monoclinic Pb₄SSeTe₂ (010) (C2/m), 4.4 Å thin film / DFT-PBEsol / electron affinity 3.43 eV
ScPS₄, freestanding sheet / DFT (LDA) / electron affinity 4.75 eV